Cleavage through a sheet of Ge on Mo sites in the (100) plane of Mo [Im-3m] (2.52 Ge per nm² or 1 per 4 primitive cells of the plane, neutral cell, cut between atomic planes 1.58 Å apart) was studied in r2SCAN (remark: not checked against measurements; r2SCAN probably overstates the clean faces' magnetism), where its change in work of separation per Ge solute atom vs. the undoped crystal, without surface relaxation equals -2.23 eV, its maximum traction under rigid separation equals 39.1 GPa and its relative shift of the maximum traction from the pure-crystal value equals -8.8 %.